Simulation summary

wurtzite AlN (space group P63mc), Tc on Al's site, charge -1, spin 5/2, about C3v symmetry, nucleus: Al with 4 N at 1.85 to 1.90 Å, 3.07 Å from the atom with the most spin, mean of 3 alike
functional: r2SCAN on HSE06 geometries
²⁷Al C_Q: -3.70 MHz
site spin magnetisation (Voronoi-cell integration): 0.021 electrons